1. HCOOH* → HCOO* + H*, Ru(0001), 1.9 chd nm⁻² precoverage, 1.59 nm² cell, chd: 1,3-cyclohexadiene: optB88-vdW//rev-vdW-DF2 (remark: the same calculation in rev-vdW-DF2 missed its lab check on clean surfaces' barriers) activation barrier from the adsorbed reactant 0.20 eV, reverse activation barrier from the separately adsorbed products 1.26 eV
2. amorphous SiO2 of ordinary density, built by bond switching, reaction Si-O + H2 → Si-H + H-O of one molecule with one Si-O bond, at one 1.6 Å bond picked as typical, with the attacked Si bonded to 4 O, and the leaving O to 2 Si at an angle of 147° to the bond: r2SCAN on r2SCAN+rVV10 geometries (remark: not checked against measurements; the glass is a bond-switching model) energy of the molecule beside the bond before it reacts (relative to the free gas and the empty glass) -0.04 eV
3. ordered Ga0.875Al0.125As [F-43m], Ar in an interstitial position, an ordered alloy: DD-RSH-CAM (remark: a lower state may be missing; this method missed its lab check) only stable charge 0.00 e
4. amorphous multicomponent oxide with In, Ga and Zn cations in a mole ratio of 1:1:2, Zn atom (bonded to 4 O; 3.49 Å from the defect) at an O vacancy holding two H (charge +2; as one H on metal and a hydroxyl; the missing O was bonded to 2 In and 2 Zn; nearest metals Zn at 1.9 Å, In at 2.2 Å, In at 2.5 Å, Zn at 2.6 Å and Ga at 3.3 Å): HSE06 on r2SCAN geometries (remark: such values missed their lab check; a learned potential made the glass) quadrupole coupling C_Q of ⁶⁷Zn -20.5 MHz
5. perovskite BaTiO3 with 1 Sc substituting for Ti and 1 H interstitial per 8 formula units, lowest arrangement found, stress-free, space group P1: r2SCAN+rVV10 (remark: not checked against measurements) mean bond length of Ba 2.849 Å, shortest bond of Ba 2.712 Å, effective coordination number of Ba 11.8, largest displacement of Ba from its ideal site 0.19 Å, mean bond length of Ti 1.939 Å, shortest bond of Ti 1.824 Å
6. a (101) superlattice of rutile TiO2 and ZrO2, 1 and 3 cation planes in turn, stress-free, space group Pc, the ideal rutile cell's axes: PBEsol on r2SCAN+rVV10 geometries (remark: not checked against measurements) mean Born effective charge of Ti along a 5.25 e, mean Born effective charge of Ti along b 5.73 e, mean Born effective charge of Ti along c 5.95 e, mean Born effective charge of Zr along a 5.59 e, mean Born effective charge of Zr along b 5.61 e, mean Born effective charge of Zr along c 6.79 e
7. CH3CH2CH2CH2 adsorbed on Si-terminated HfSi(210) (axes b < c < a): rev-vdW-DF2 net Bader charge on the adsorbate -0.69 e, work function change on adsorption (one adsorbate per 1.07 nm²) -0.74 eV, highest harmonic wavenumber of the adsorbate 3000 cm-1
8. Ga-Zn-O in the amorphous phase (Ga:Zn at. ratio 1:5), Ga atom (bonded to 4 O and 1 H; to 4 O without the defect; 1.79 Å from the defect) at an O vacancy with one H 2.5 Å away (charge -1; as H on metal; the missing O was bonded to 1 Ga and 3 Zn; the metals nearest to the vacant site are Ga at 1.6 Å, Zn at 1.6 Å, Zn at 1.7 Å, Zn at 2.5 Å and Ga at 3.2 Å): r²SCAN (remark: such values missed their lab check; a learned potential made the glass; metals trap two of the electrons, and in HSE06 such forms are almost never as stable as charge +1) quadrupole coupling C_Q of ⁷¹Ga 21.6 MHz, field-gradient asymmetry η 0.62
9. the gas-phase dissociative ionization e⁻ + LaPhCl2 → LaPhCl + Cl⁺ + 2 e⁻: CCSD(T)//ωB97X-D3(BJ) (remark: not checked against measurements) thermochemical threshold energy at 0 K 18.18 eV
10. Si(CH3)3(N(C(CH3)(NCH3))(CH3))* → Si(CH3)2(N(C(CH3)(NCH3))(CH3))* + CH3* on the Co(0001) surface: harmonic transition-state theory on rev-vdW-DF2 (remark: this method missed its lab check on barriers) log10 of the forward rate constant in s⁻¹ (200 °C) 3.9, log10 of the forward rate constant in s⁻¹ (300 °C) 5.3, log10 of the forward rate constant in s⁻¹ (400 °C) 6.2, log10 of the backward rate constant in s⁻¹ (300 °C, per site at unit coverages) -2.2, log10 of the reaction probability per collision from the gas (300 °C) -4.0
11. clean rutile TiO2(110) slab, ordered monolayer of the thiol C10H5F17S (R-SH → RS* + H*, R = 1H,1H,2H,2H-perfluorodecyl, H* on a surface anion), 2.09 molecules per nm², 2 per cell: BEEF-vdW on rev-vdW-DF2 geometries (remark: not checked against measurements; sensitive to the slab's thickness) reaction energy per molecule (from the uncoated surface and the gas, negative if favourable) -1.41 eV
12. o-HfO2 [Pca21], complex of C at the O position and Zr at the Hf position, charge +1, at a 4-fold site of O, C1 symmetry: r²SCAN bond length C-O (at the defect) 1.448 Å, net spin moment 1 μB
13. A-type La2O3, complex of Si at the La position and the O vacancy, charge +1, at a 4-fold site of O, C1 but nearly Cs symmetry: HSE06 at r2SCAN's lattice mean distance from Si to 3 O neighbours (for the defect's Si) 1.714 Å
14. Ga-Zn-O in the amorphous phase (Ga:Zn at. ratio 5:1), Ga atom (with a share of the trapped electrons; neighbours O at 1.92, 1.93 and 1.99 Å; nearest metal Ga at 2.53 Å; 1.47 Å from the defect) at an O vacancy (charge 0; the missing O was bonded to 3 Ga; nearest metals Ga at 1.5 Å, Ga at 1.6 Å, Ga at 2.3 Å, Ga at 3.4 Å and Ga at 3.4 Å): HSE06 ΔSCF on r2SCAN geometries (remark: not checked against measurements; a learned potential made the glass) core-level Ga 2p binding-energy shift (relative to its element's mean in the defect-free film) -0.53 eV
15. ordered Hf0.5Zr0.5O2 [P-1], Be at the Hf position, an ordered alloy, in the growth that favours it most, with chemical potentials relative to the elements of -4.85 eV for Be and -9.21 eV for Hf: r2SCAN with HSE06 band edges + a polaron self-interaction correction (remark: not checked against measurements) formation energy with Fermi level at valence band top (charge -1) 5.74 eV
16. gaseous Sn(SiCl3)Cl3, name: trichloro(trichlorosilyl)tin: binary-encounter-Bethe (BEB) theory on Hartree-Fock orbitals with an ωB97M-V threshold (remark: this method missed its lab check) peak total electron-impact ionization cross section 22.7 Å²
17. In-Zn-O in the amorphous phase (In:Zn at. ratio 1:2), O atom (neighbours Zn at 1.88 Å (which has 3 O), Zn at 1.99 Å (4 O), Zn at 2.14 Å (4 O), In at 2.20 Å (6 O); 3.05 Å from the defect) at an O vacancy (charge +2; the missing O was bonded to 4 Zn; nearest metals Zn at 2.0 Å, Zn at 2.1 Å, Zn at 2.3 Å, Zn at 2.5 Å and Zn at 3.5 Å), 1 eV broadening, energy scale calibrated to ZnO's measured peak: r2SCAN with half a core hole (remark: not checked against measurements; a learned potential made the glass; includes a lasting rearrangement of the glass) peak cross-section of the O K-edge absorption (1st of 3 peaks) 1.17 Mb, peak cross-section of the O K-edge absorption (2nd of 3 peaks) 0.95 Mb, peak cross-section of the O K-edge absorption (3rd of 3 peaks) 0.41 Mb
18. amorphous multicomponent oxide with In, Ga and Zn cations in a mole ratio of 1:2:1, Zn atom (bonded to 4 O; to 5 O without the defect; 3.72 Å from the defect) at interstitial H (charge -1; as H on metal; nearest metals Zn at 1.7 Å, Ga at 1.9 Å, Zn at 2.4 Å, Ga at 2.5 Å and In at 3.4 Å): r²SCAN (remark: such values missed their lab check; a learned potential made the glass; usually not the lowest form at this charge) quadrupole coupling C_Q of ⁶⁷Zn -22.3 MHz, field-gradient asymmetry η 0.34
19. the aqueous cleavage of the Si-N bond of Si(OSiH3)(NH2)2-NHSiH3 (a cluster model of silicon oxynitride) by H3PO4 with H3O⁺, 3 further explicit waters, etchant at 1 mol/L, its parts already together, associative path: r2SCAN-D4/SMD//B3LYP-D4 (remark: this method missed its lab check; the change with temperature is unreliable; probably overstates the barrier, as another protonated group would leave first; ωB97M-V's Si-N barriers are far below those from measured etch rates) log10 of the Eyring rate per bond in s⁻¹ (80 °C, 1 mol/L of preassociated etchant) 7.2, log10 of the Eyring rate per bond in s⁻¹ (160 °C, 1 mol/L of preassociated etchant) 8.2
20. reaction Ir(C2H4)2(Cp)* → Ir(C2H4)2* + (Cp)* on Ir(211) precovered with 7.7 O per nm², 1.82 nm² cell: harmonic transition-state theory on rev-vdW-DF2 (remark: this method missed its lab check on clean surfaces' barriers; the barrier may be too high, as the path starts above the reactants' lowest state; a lower path may have been missed; DFT didn't follow the whole path; may be too fast, as any rise to the separated fragments isn't counted) log10 of the forward rate constant in s⁻¹ (200 °C) -1.1, log10 of the forward rate constant in s⁻¹ (300 °C) 1.2, log10 of the forward rate constant in s⁻¹ (400 °C) 2.8
21. h-BN, complex of Al at the B position and a B-on-N antisite defect, at the measured lattice, charge -1, spin 1/2, about Cs symmetry, nucleus: N with 2 B at 1.41 Å and 1 Al at 1.77 Å, 3.13 Å from the atom with the most spin, mean of 2 alike: PBEsol on HSE06 geometries isotropic ¹⁴N hyperfine coupling a 4.21 MHz, axial ¹⁴N hyperfine coupling b (A∥ = a + 2b) 0.98 MHz, quadrupole coupling eQVzz/h of ¹⁴N -1.86 MHz, net spin on the atom (in its Voronoi cell) 0.016 electrons
22. the aqueous equilibrium [Sn(C2H6O7P2)(H2O)2] ⇌ [Sn(C2H6O7P2)(OH)(H2O)]⁻ + H⁺, ligand, in any protonation state: 1-hydroxyethane-1,1-diphosphonate: PBE0-D3(BJ)/SMD//B3LYP-D4 with 12 explicit outer waters (remark: the same calculation in ωB97M-V/SMD missed its lab check; the method's mean absolute error on like measurements is 2.2 log units) pKa at 25 °C 3.5
23. V_O + H near the interface of m-HfO2(001) on amorphous SiO2, 1.5 Å into the monoclinic HfO2 from interface 1: r²SCAN (remark: one site in one model; the defect moves or rebonds away from this site; its rebonding leaves an atom further out short of a bond; not checked against measurements) binding energy (positive if bound) relative to a free H atom (charge 0 before and after) 2.13 eV
24. In-Ga-O in the amorphous phase (In:Ga at. ratio 1:2), Ga atom (bonded to 4 O at 1.83 to 1.87 Å) (the higher in coupling of 2 such), defect-free, quenched sample 6: HSE06 on r2SCAN geometries (remark: such values missed their lab check; a learned potential made the glass) quadrupole coupling C_Q of ⁷¹Ga 15.9 MHz
25. La-doped tetragonal (P42/nmc) Hf0.25Zr0.75O2 with La on 6.25% of cation sites and compensating vacancies on 1.56% of O sites, stress-free, one quasi-random Zr23Hf7La2O63 cell: GGA-PBEsol (remark: not checked against measurements) shortest edge of the pseudocubic cell 5.105 Å, middle edge of the pseudocubic cell 5.105 Å, longest edge of the pseudocubic cell 5.197 Å
26. the gas-phase ligand exchange Mo(N(CH3)2)4 + Al(CH3)3 → Mo(N(CH3)2)3(CH3) + Al(N(CH3)2)(CH3)2: ωB97X-D3(BJ) (remark: a ground state's spin is unsure) Mo-C distance (new bond in the first product) 2.11 Å, Mo-C Mayer bond order (new bond in the first product) 1.09, Hirshfeld charge on the Mo in the first product 0.62 e
27. In-Ga-O in the amorphous phase (In:Ga at. ratio 1:1), O atom (bonded to 2 In and 1 Ga; 2.82 Å from the defect) at two interstitial H from a split H2 (charge 0; as one H on metal and a hydroxyl; the metals nearest to either H are In at 1.8 Å, Ga at 2.3 Å, In at 2.7 Å, In at 2.7 Å and In at 2.8 Å): r²SCAN (remark: such values missed their lab check; a learned potential made the glass) quadrupole coupling C_Q of ¹⁷O 5.58 MHz, field-gradient asymmetry η 0.30
28. In-Ga-O in the amorphous phase (In:Ga at. ratio 1:5), metal with the most spin at an O vacancy holding one H (charge 0; with one electron trapped on metals): r²SCAN (remark: not checked against measurements; a learned potential made the glass; this method's Ga and In couplings were 30 to 70% too small in two measured radicals; the isotropic part lacks core polarization; such forms are almost never the stable ones; some sites may ionize in a larger cell; some sites aren't minima in HSE06; some sites have a separate and much higher structure than the next lower charge's) isotropic ¹¹⁵In hyperfine coupling (mean over 8 sites where that is In) 4269 MHz, isotropic ¹¹⁵In hyperfine coupling (lowest of 8 sites where that is In) 2754 MHz, isotropic ¹¹⁵In hyperfine coupling (highest of 8 sites where that is In) 6465 MHz, scatter (1σ) of the isotropic ¹¹⁵In hyperfine coupling (over 8 sites where that is In) 1316 MHz
29. cleavage of the W–O bond by HF in water for the WO2(OH)-OWO2OH cluster model of WO3, 2 further explicit waters, etchant at 1 mol/L, a path on which the metal first binds the new group: PBE0-D3(BJ)/SMD//B3LYP-D4 (remark: this method missed its lab check; includes the metal's uptake of water; the metal may hold too few waters; forms with a further bridge, which can be much lower, were left out) Gibbs energy of the reactant complex relative to the separated reactants (25 °C) -3.6 kJ/mol, Gibbs energy of the first transition state relative to the separated reactants (W-F forms and H transfer, 25 °C) 6.9 kJ/mol, Gibbs energy of the first intermediate relative to the separated reactants (with the bond whole and a new group other than water on the metal, 25 °C) -33.5 kJ/mol, Gibbs energy of the second transition state relative to the separated reactants (2 H transfers, 25 °C) 9.3 kJ/mol, Gibbs energy of the second intermediate relative to the separated reactants (with the bond whole and a new group other than water on the metal, 25 °C) -11.9 kJ/mol, Gibbs energy of the product complex relative to the separated reactants (25 °C) -14.7 kJ/mol
30. N in-diffusion at the Si-terminated (021) surface of C49-TiSi2, axes a < c < b, the most weakly bound atom of an adsorbed layer of 4.9 N atoms/nm² (4 per cell), with the others left on the surface, from its most stable site on the surface to that up to 2.37 Å deep: rev-vdW-DF2 (remark: not checked against measurements; the real surface would probably be partly covered by its own adatoms) overall barrier (without zero-point energy) 1.31 eV, zero-point correction to the barrier -0.02 eV, rate prefactor (300 °C) 5.5e+12 s⁻¹
31. O-vacancy defect near the interface of an amorphous HfO2 film on amorphous Al2O3, 1.9 Å into the amorphous HfO2 from interface 1, at a site bonded to 3 Hf: HISS (remark: one site in one model; a metastable level in HSE06; the same calculation in HSE06 missed its lab check) transition level above valence band of amorphous HfO2 (+1/0) 4.50 eV, transition level above valence band of amorphous HfO2 (0/-1) 5.22 eV, transition level above valence band of amorphous HfO2 (-1/-2) 5.06 eV
32. PH3 adsorbed on Al-terminated Ni2Al3(10-11): r2SCAN+rVV10//rev-vdW-DF2 (remark: the same calculation in rev-vdW-DF2 missed its lab check) adsorption energy (negative if bound) -0.78 eV